Computed values

Formula & Case & Functional & Remark & Nearest Ru neighbour distance from the Mo solute [Å] & Voronoi volume of the Mo solute [Å³] \\
\hline
Mo at the coincidence interface of Ru(0001) with Al-terminated α-Al2O3(0001) & most stable site, one solute atom per 0.76 nm², matched at 3:1 surface cells, rotated by 30°, Al2O3 strained by -1.6% and -1.6% & r²SCAN & an idealized interface, with no sites tried inside the Al2O3 & 2.61 & 13.6 \\